First-principles data

Crystal & Space group & Case & Functional & Remark & Result & observed \\
\hline
barium thioaluminate(100) surface & P4/nbm & 11.5 Å thick film & r2SCAN & - & theoretical lowest direct band-gap energy E_dir 3.909 eV & bulk BaAl2S4 (cubic, Pa-3): band gap = 4.1 eV \\
FrCrN2 & Fd-3m & Mn_Cr center, substituted fraction x = 1/8 & PBEsol & - & DOS near EF (about ±0.4 eV) 0.413 states/eV per atom & - \\
Y2ZnGa3(11-20) surface & P3m1 & 8.7 Å thick film & BEEF-vdW & - & E_vac − EF 4.22 eV & - \\
InGa2AlP4 & P3m1 & Pb_In center, substituted fraction x = 1/4 & r2SCAN+SOC & - & ΔE_sub 2.01 eV & - \\
GdCu4In & F-43m & Hf substituting for Gd, 1 in 4 & r2SCAN & - & R(589 nm) 68.43 %; index of refraction at 589 nm 3.039; absorption index k at 589 nm 4.710; index of refraction at 193 nm 0.987; absorption index k at 193 nm 2.130 & - \\
PbGe3 & P-4m2 & neutral Pb_i center, cell size N_atoms = 32 & vdW-DF3-opt1 & doubtful: the cells may differ in a second way, such as a distortion that only some of them made, so their differences needn't come from the stated change & DOS near EF (about ±0.4 eV) 0.392 states/eV per atom & - \\
WRuNi2(100) surface & I-4m2 & 3.7 Å thick film & GAM & - & DOS near EF (about ±0.2 eV) 1.303 states/eV per atom & - \\
TiHfCN & P4mm & B_C center (site 1 of 3), substituted fraction x = 1/12 & PBEsol & - & ΔE_sub 1.16 eV & - \\
Cd8S6SeTe & R3m & - & HSE06 & - & theoretical maximum gap around the Fermi energy 0.535 eV; theoretical energy gap between occupied and unoccupied states 0.535 eV & - \\
Au2Ag(100) surface & Pnma & 8.7 Å thick film & LDA & - & theoretical band gap 0.00 eV & - \\
HfTaCN & P3m1 & Si substituting for C, 1 in 9 & HSE06 & - & DOS near EF (about ±0.4 eV) 0.158 states/eV per atom & - \\
Ge6TeSe5(010) surface & Cm & 11.9 Å thick film & PBE0@PBE & - & theoretical lowest direct band-gap energy E_dir 2.084 eV & - \\